crystal, space group, case, method, work function [eV]
L10 NiZn, P4/mmm, "(110) surface, 5.8 Å film", vdW-DF2, 4.40